First-principles data

With transition-state theory on rev-vdW-DF2//r2SCAN+rVV10 (no better than guessing on published processes), we obtain for the initial uptake of HfCl4 after the inhibitor pyridine (100 Pa; a layer with a one-molecule gap in each cell wherever it stays) on bare Cu(111) versus amorphous Ta2O5 with 4.7 OH per nm² (precursor at 10 Pa) (remark: this method missed its lab check on sticking probabilities; first steps on ideal surfaces, not a film's selectivity; one patch of a glass that a learned potential made; the limits are for a further step that takes 1 s or no time; the slab has a lower form; this approach missed its lab check on selectivity; uptake on Cu(111) is rough; uptake on Ta2O5 may be too high) a minimum log10 ratio of the uptake rate on Cu(111) to that on Ta$_{2}$O$_{5}$ at 150 °C of -8.8, a minimum log10 ratio of the uptake rate on Cu(111) to that on Ta$_{2}$O$_{5}$ at 250 °C of -10.2, a minimum log10 ratio of the uptake rate on Cu(111) to that on Ta$_{2}$O$_{5}$ at 350 °C of -11.1, an upper limit of the log10 uptake-rate ratio Cu(111)/Ta$_{2}$O$_{5}$ at 150 °C of 0.0, an upper limit of the log10 uptake-rate ratio Cu(111)/Ta$_{2}$O$_{5}$ at 250 °C of 0.0 and an upper limit of the log10 uptake-rate ratio Cu(111)/Ta$_{2}$O$_{5}$ at 350 °C of -0.1.